Computed values

We ran r2SCAN meta-GGA on Cs2TlGaF6 (R3) and found that its E_f is -2.80 eV atom⁻¹.
We ran r2SCAN meta-GGA on ThUOs₆B₂ (thorium uranium osmium boride) (Fm3̄m, #225) and found that its E_f is -0.24 eV atom⁻¹.
When SrIrSi₃ (strontium iridium silicide) (I4mm, #107) is calculated with r2SCAN meta-GGA, the E_f is -0.65 eV atom⁻¹.
When MgMnSe₂ (magnesium manganese selenide) (P222₁, #17) is calculated with r2SCAN meta-GGA, the E_f is -1.17 eV atom⁻¹.
We ran GGA-PBE on Cu₂ScS₃ (copper scandium sulfide) (R3m, #160) and found that its E_f is -0.93 eV atom⁻¹.
We ran r2SCAN meta-GGA on NaNi₂FeO₆ (sodium nickel iron oxide) (P1̄, #2) and found that its E_f is -1.24 eV atom⁻¹.
We ran r2SCAN+rVV10 on K₂CuAs (potassium copper arsenide) (Cmcm, #63) and found that its E_f is -0.45 eV atom⁻¹.
When AsO₂Cl₃ (Cc, #9) is calculated with r2SCAN+D4, the E_f is -0.62 eV atom⁻¹.
When Sr₃MgSn₂ intermetallic (P2₁/m, #11) is calculated with r2SCAN meta-GGA, the E_f is -0.69 eV atom⁻¹.
We ran GGA-PBE on ScMn₆Ga₂Ge₄ (scandium manganese gallium germanide) (P6/mmm, #191) and found that its E_f is -0.27 eV atom⁻¹.
When Li₃Ru₆Zn₂P₆ (lithium ruthenium zinc phosphide) (I4/mmm, #139) is calculated with r2SCAN meta-GGA, the E_f is -0.64 eV atom⁻¹.
When Fr2NaAcCl6 (R-3) is calculated with HSE06 hybrid DFT, the E_f is -2.29 eV atom⁻¹.